Task: estimate the r2SCAN+rVV10 result for TlZr3F13 (thallium zirconium fluoride) (P-3m1, no. 164).
Answer: modulus of rigidity (G) 28 GPa and Young modulus 70 GPa

Q: What does r2SCAN+rVV10 give for SrAgCuSiSe4 (I-4, no. 82)?
A: The ΔEf is -0.86 eV/atom.

Task: estimate the hybrid DFT (HSE06) result for CoGe2S4 (C2, no. 5).
Answer: calculated smallest direct band-gap energy Eg,dir 1.73 eV

Task: estimate the hybrid DFT (HSE06) result for KMgCoFe3O8 (P3, no. 143).
Answer: calculated band gap 2.59 eV

Q: What does DFT (r2SCAN) give for Mn4Ni3Cu8Au (P4mm)?
A: The V/N is 12.2 Å³/atom.

Task: estimate the r2SCAN+rVV10 result for intermetallic NaGaSn7 (R3m, no. 160).
Answer: total magnetic moment per atom 0.00 μB per atom

Q: What does r2SCAN+rVV10 give for Fe3Zn3As4 (iron zinc arsenide) (Im-3m, no. 229)?
A: The ΔEf is 0.13 eV/atom.

Task: estimate the DFT (r2SCAN) result for FeNiIr2 (I-4m2).
Answer: largest atomic magnetic moment 3.15 μB, Js 0.90 T, absolute DOS spin polarization at EF 5 % and E(lowest non-FM order) − E(FM) 5 meV per magnetic atom